First-principles data

- Ca2YCu2 (P4/mbm), Mn substituting for Cu, 1 in 12: r²SCAN+rVV10 substitution energy E_sub 0.77 eV
- RuNi7 (Fm-3m, #225), Pt incorporated on the Ru sublattice (Pt_{Ru}), 1/4 substitution: DFT-r2SCAN substitution energy E_sub -0.72 eV
- Ti2TaMoAl8 (Pmm2, #25), Zn incorporated on the Al sublattice (Zn_{Al}) (site 3 of 8), 1/16 substitution: DFT-r2SCAN (remark: doubtful: it includes the strain energy of another functional's geometry) substitution energy E_sub 0.33 eV
- CoPt4Ni4 (I4/mmm, #139), Fe incorporated on the Ni sublattice (Fe_{Ni}), 1/12 substitution: DFT-PBEsol substitution energy E_sub -0.48 eV
- Ta5B2Ge (Fmmm, #69), Zr incorporated on the Ta sublattice (Zr_{Ta}) (4-fold site), 1/20 substitution: r²SCAN+SOC (remark: doubtful: it includes the strain energy of another functional's geometry) substitution energy E_sub 1.23 eV
- gahnite (zinc aluminate), Pd incorporated on the Al sublattice (Pd_{Al}), 1/8 substitution: DFT (LDA) (remark: doubtful: it includes the strain energy of another functional's geometry) substitution energy E_sub 7.78 eV
- RbTlS5 (Cm, #8), Cl incorporated on the S sublattice (Cl_{S}) (site 3 of 3), 1/20 substitution: optPBE-vdW (remark: doubtful: it includes the strain energy of another functional's geometry) substitution energy E_sub 0.03 eV
- Y3Zr2N4 (P-3m1, #164), Sn incorporated on the Zr sublattice (Sn_{Zr}), 1/8 substitution: r²SCAN+rVV10 substitution energy E_sub 6.13 eV
- SrLaCuTe3 (Cmcm, #63), Mg incorporated on the Cu sublattice (Mg_{Cu}), 1/6 substitution: MS-B86bl (remark: doubtful: it includes the strain energy of another functional's geometry) substitution energy E_sub -0.35 eV
- Ta2Mo (C2/m, #12), W incorporated on the Mo sublattice (W_{Mo}), 1/12 substitution: DFT-HSE06 substitution energy E_sub 0.24 eV
- palladium diselenide (Pa-3, #205), Al incorporated on the Pd sublattice (Al_{Pd}), 1/8 substitution: DFT-PBEsol substitution energy E_sub -0.41 eV
- BaRh4O8 (R-3m, #166), P incorporated on the O sublattice (P_{O}) (site 1 of 2), 1/16 substitution: SevenNet-l3i5 (machine-learned potential) substitution energy E_sub 2.77 eV
- Pb3Sn2S3Te2 (Cm, #8), Se incorporated on the S sublattice (Se_{S}) (next to 5 Pb and 1 Sn), 1/9 substitution: optPBE-vdW (remark: doubtful: it includes the strain energy of another functional's geometry) substitution energy E_sub 0.15 eV
- Sr3PdP4 (Immm), Ba substituting for Sr (8-fold site), 1 in 12: SevenNet-0 (machine-learned potential) substitution energy E_sub 0.08 eV
- alpha′-Ag3In (Pm-3m, #221), Lu incorporated on the Ag sublattice (Lu_{Ag}), 1/24 substitution: DFT-r2SCAN (remark: doubtful) substitution energy E_sub -0.73 eV
- Mg3Cd3Se2Te4 (P3m1, #156), In incorporated on the Cd sublattice (In_{Cd}) (site 1 of 3), 1/9 substitution: DFT-HSE06 (remark: doubtful: it includes the strain energy of another functional's geometry) substitution energy E_sub 1.31 eV
- Al7N2As5 (Cm), Si substituting for As (site 3 of 3), 1 in 10: DFT-PBEsol (remark: doubtful: it relaxed to a cell whose proportions differ from the given one's by over 8%) substitution energy E_sub 1.65 eV
- bismuth orthoniobate (P-1, #2), Be incorporated on the Bi sublattice (Be_{Bi}) (6-fold site), 1/4 substitution: DFT-r2SCAN (remark: doubtful: it includes the strain energy of another functional's geometry) substitution energy E_sub -0.50 eV
- VMn2As (Fm-3m, #225), Ge incorporated on the As sublattice (Ge_{As}), 1/8 substitution: r²SCAN+SOC substitution energy E_sub -0.31 eV
- Y5Ge3 (P63/mcm, #193), Zr incorporated on the Y sublattice (Zr_{Y}) (8-fold site), 1/20 substitution: r²SCAN+SOC (remark: doubtful: it includes the strain energy of another functional's geometry) substitution energy E_sub 0.52 eV
- HgZnC4N4Se4 (I-4, #82), Si incorporated on the C sublattice (Si_{C}), 1/8 substitution: DFT-r2SCAN substitution energy E_sub 0.86 eV
- Ca5Cu2Cd (Fmmm, #69), Al incorporated on the Cd sublattice (Al_{Cd}), 1/4 substitution: DFT-r2SCAN substitution energy E_sub 0.27 eV
- kesterite-type Cu2ZnGeTe4, P incorporated on the Cu sublattice (P_{Cu}) (site 2 of 2), 1/8 substitution: PET-OMat-S (machine-learned potential) substitution energy E_sub 2.14 eV
- La4PtSeS2 (P2/m, #10), I incorporated on the Se sublattice (I_{Se}), 1/4 substitution: DFT-PBEsol substitution energy E_sub 1.56 eV
- Rb2ZrClBr5 (I4mm, #107), Se incorporated on the Cl sublattice (Se_{Cl}), 1/4 substitution: DFT-HSE06 (remark: doubtful: it includes the strain energy of another functional's geometry) substitution energy E_sub 3.20 eV
- CaAg5F8 (I-4, #82), Cu incorporated on the Ag sublattice (Cu_{Ag}) (4-fold site), 1/10 substitution: DFT-PBEsol substitution energy E_sub -1.05 eV
- SnGeSe4 (P1, #1), Te incorporated on the Se sublattice (Te_{Se}) (site 3 of 4), 1/24 substitution: DFT-PBEsol substitution energy E_sub 0.43 eV
- ScRhAu2 (P4/mmm), W substituting for Sc, 1 in 8: DFT-HSE06 substitution energy E_sub 5.58 eV
- AgSbS (Pnma, #62), N incorporated on the S sublattice (N_{S}), 1/8 substitution: DFT-HSE06 substitution energy E_sub 3.46 eV
- BaAg2Bi2 (P-1), Zn substituting for Ag (6-fold site), 1 in 12: DFT-PBEsol substitution energy E_sub -0.06 eV
- Sc4C2SSe (P-6m2, #187), P incorporated on the C sublattice (P_{C}), 1/8 substitution: N12 (remark: doubtful: it includes the strain energy of another functional's geometry) substitution energy E_sub -1.68 eV
- Cd2SnO4 (Pbam), Co substituting for Sn, 1 in 4: DFT-PBEsol (remark: doubtful: two programs disagree under PBEsol) substitution energy E_sub 3.06 eV